DFT results

At the B3LYP level, TaThN3 (Pnma) shows a calculated least direct gap of 1.93 eV, a calculated band gap with spin-orbit coupling of 1.85 eV, a density of 11.30 g/cm³ and an energy above competing phases of -121 meV/atom.
At the r²SCAN level, Cu3GaO6 (Ia-3) shows a density of 6.03 g/cm³, an energy above competing phases of 107 meV/atom and a cohesive energy of 4.04 eV/atom.